crystal; symmetry; case; method; remark; result
molybdenum triboride; R3̄m, rhombohedral; +2.4% isotropic strain within the (0001) plane; PBEsol; -; "electronic DOS in a window of about ±0.2 eV centered on the Fermi energy 0.120 states/eV per atom; strain energy per atom 18.86 meV atom⁻¹; average in-plane stress (tensile positive) 13.48 GPa"
SnHf₃; Pm3̄m, cubic; in the Ti₃Sn lattice; HISS; -; "electronic DOS in a window of about ±0.2 eV centered on the Fermi energy 0.577 states/eV per atom; average band velocity magnitude at E_F 3.936 10⁵ m/s"
VW₂S₃Se₃; Cm, monoclinic; -; rVV10; -; electronic DOS in a window of about ±0.2 eV centered on the Fermi energy 0.411 states/eV per atom
GaZr₆Ge; P6̄m2, hexagonal; -; HSE06; doubtful; electronic DOS in a window of about ±0.2 eV centered on the Fermi energy 0.453 states/eV per atom
Al₃WTa₂; R3̄m, rhombohedral; in the Hf₂WAl₃ lattice; PBEsol; -; "electronic DOS in a window of about ±0.2 eV centered on the Fermi energy 0.678 states/eV per atom; unscreened plasma energy averaged over polarisation directions 3.690 eV; intraband plasma energy for polarisation parallel to the basal plane 3.688 eV; c-axis Drude plasma frequency 3.695 eV; direction-averaged ρλ 13.90 10⁻¹⁶ Ω m²; resistivity–mean free path product in the basal plane 14.03 10⁻¹⁶ Ω m²"
AlWO₄; Cmmm, orthorhombic; +2% isotropic strain within the (001) plane; LDA; -; "electronic DOS in a window of about ±0.2 eV centered on the Fermi energy 0.226 states/eV per atom; strain energy per atom 12.40 meV atom⁻¹; average in-plane stress (tensile positive) 10.35 GPa"
titanium aluminide; P6₃/mmc, hexagonal; -; LDA; -; "electronic DOS in a window of about ±0.2 eV centered on the Fermi energy 1.116 states/eV per atom; average band velocity magnitude at E_F 3.193 10⁵ m/s"
VTa₂NbC₂; Pm, monoclinic; -; r²SCAN-L; -; electronic DOS in a window of about ±0.2 eV centered on the Fermi energy 0.339 states/eV per atom
Sc₃S₂; R3̄m, rhombohedral; -; LDA; -; electronic DOS in a window of about ±0.2 eV centered on the Fermi energy 0.952 states/eV per atom
Ni₂Rh₃; C2/m, monoclinic; -; LDA; -; electronic DOS in a window of about ±0.2 eV centered on the Fermi energy 1.629 states/eV per atom
Mo4Si2CN; P-3m1; -; r²SCAN-L; -; electronic DOS in a window of about ±0.2 eV centered on the Fermi energy 0.821 states/eV per atom
Bi₂In₂CuAg; F222, orthorhombic; -; HSE06; doubtful: it relaxed to a cell whose proportions differ from the given one's by over 8%; electronic DOS in a window of about ±0.2 eV centered on the Fermi energy 0.315 states/eV per atom
Mg₃Ni₂Rh; P4/mmm, tetragonal; -; r2SCAN; -; electronic DOS in a window of about ±0.2 eV centered on the Fermi energy 0.373 states/eV per atom
beta-MoB; Cmcm; -; LDA; -; "electronic DOS in a window of about ±0.2 eV centered on the Fermi energy 0.454 states/eV per atom; average band velocity magnitude at E_F 5.766 10⁵ m/s"
SnAu₈; I4/mmm, tetragonal; -; LDA; doubtful; electronic DOS in a window of about ±0.2 eV centered on the Fermi energy 0.286 states/eV per atom
GaSc₃O; Pm3̄m, cubic; -; r2SCAN; -; "electronic DOS in a window of about ±0.2 eV centered on the Fermi energy 0.590 states/eV per atom; unscreened plasma energy averaged over polarisation directions 3.642 eV; direction-averaged ρλ 14.26 10⁻¹⁶ Ω m²"
RuKO₃; P4/mmm, tetragonal; -; optB86b-vdW; -; electronic DOS in a window of about ±0.2 eV centered on the Fermi energy 0.781 states/eV per atom
AgMoZr₂; P4/mmm, tetragonal; -; r²SCAN+SOC; -; "electronic DOS in a window of about ±0.2 eV centered on the Fermi energy 0.813 states/eV per atom; average band velocity magnitude at E_F 3.926 10⁵ m/s"
GaCuSrBa; R3m, rhombohedral; -; r²SCAN+rVV10; -; "electronic DOS in a window of about ±0.2 eV centered on the Fermi energy 0.824 states/eV per atom; average band velocity magnitude at E_F 2.521 10⁵ m/s"
vanadium aluminum carbide; R3̄m, rhombohedral; in the Ti₂AlC lattice; HSE06; -; "electronic DOS in a window of about ±0.2 eV centered on the Fermi energy 0.590 states/eV per atom; average band velocity magnitude at E_F 3.466 10⁵ m/s"
AlYLaMg; F4̄3m, cubic; -; r²SCAN-L; -; "electronic DOS in a window of about ±0.2 eV centered on the Fermi energy 0.634 states/eV per atom; average band velocity magnitude at E_F 3.011 10⁵ m/s"
NiSc₂Mg₂; I4/mmm, tetragonal; -1% isotropic strain within the (001) plane; LDA; -; "electronic DOS in a window of about ±0.2 eV centered on the Fermi energy 0.595 states/eV per atom; strain energy per atom 1.317 meV atom⁻¹; average in-plane stress (tensile positive) -0.908 GPa"
Sn₃Ge₃Si₂; P3m1, trigonal; -; optB88-vdW; -; electronic DOS in a window of about ±0.2 eV centered on the Fermi energy 0.085 states/eV per atom
Al₃PdHf₂; R3̄m, rhombohedral; -; MS1; -; electronic DOS in a window of about ±0.2 eV centered on the Fermi energy 0.821 states/eV per atom